Computed values

## NbIr₃Ga₂ (space group P4/mmm), under an applied pressure of 5 GPa
DFT-HSE06 results
calculated bandgap energy: 0.0 eV

## K₂MgGeS₄ (space group I-42m)
DFT-PBEsol results
calculated bandgap energy: 2.8 eV

## Ti₄IrNi₃ (space group R-3m), (0001)-plane biaxial strain: +0.8%
DFT-PBEsol results
density of states within about 0.2 eV of the Fermi energy: 1.248 states/eV per atom
energy difference ΔE with respect to the unstrained lattice: 1.463 meV/atom
average in-plane normal stress (+ tensile, − compressive): 2.083 GPa

## RbMgNaTe₂ (space group I-4m2)
DFT-PBEsol results
E_form: -0.9 eV per atom